DFT results

At the HISS level, NbPdSi in Pnma, orthorhombic (+2% uniaxial deformation along [100], cell otherwise fixed) shows a computed band gap of 0.0 eV. According to r²SCAN, Ni5Al6 in Immm, orthorhombic (biaxially strained by -1% in the (001) plane) has a volume of 12 Å³/atom. At the PET-OMat-S (machine-learned potential) level, FeNi9Zn2 in P4/mmm (-3% biaxial strain in the (001) plane) shows an energy relative to the unstrained cell of 14.55 meV/atom and a mean in-plane stress, positive in tension of -7.428 GPa. At the PET-OMat-S (machine-learned potential) level, ZrGeO4 in I41/a, tetragonal (biaxially strained by -0.5% in the (001) plane) shows an energy relative to the unstrained cell of 0.736 meV/atom and a mean in-plane stress, positive in tension of -2.199 GPa.